When an O atom (bonded to 2 In and 1 Ga; 3.55 Å from the defect) at interstitial H (charge +1; as a hydroxyl; nearest metals Zn at 2.4 Å, In at 2.6 Å, In at 2.7 Å, In at 2.8 Å and In at 2.8 Å) in amorphous InGaZnO₄ cooled from the melt at 3 K/ps is calculated with r2SCAN (remark: such values missed their lab check; a learned potential made the glass), the ¹⁷O QCC (C_Q) is 5.87 MHz and the asymmetry parameter of the nuclear quadrupole interaction is 0.28.